- LuPdSn [P31m, no. 157], Sc(Lu), 1 of 9 replaced: PBEsol substitution energy E_sub 0.12 eV
- ScCuHfS4 [Imma], Cl substituting for S (next to 1 Cu, 1 Hf and 2 Sc), 1 in 16: r²SCAN+D3(BJ) substitution energy E_sub -0.06 eV
- B2 cobalt aluminide [Pm3̄m, no. 221], Cd(Al), 1 of 16 replaced: PET-MAD-S 1.6 (machine-learned potential) substitution energy E_sub 2.78 eV
- Pb2AlNbO6 [Fm-3m], Sn substituting for Pb, 1 in 8: PET-OMat-S (machine-learned potential) substitution energy E_sub 0.20 eV
- TiAu9 [C2/m], Cd substituting for Au (site 2 of 5), 1 in 27: HSE06 (remark: doubtful: it includes the strain energy of another functional's geometry) substitution energy E_sub -0.54 eV
- MnFeAs [P-62m], Ge substituting for As (next to 6 Fe and 3 Mn), 1 in 9: r2SCAN substitution energy E_sub 0.13 eV
- Y₂CI₂ [R3̄m, no. 166], Ge(C), 1 of 7 replaced: r²SCAN+rVV10 substitution energy E_sub -0.53 eV
- Ga₈Te₃Se₄S [P1, no. 1], Bi(Te) (site 1 of 3), 1 of 6 replaced: HSE06+D3(BJ) (remark: doubtful: it includes the strain energy of another functional's geometry) substitution energy E_sub 1.66 eV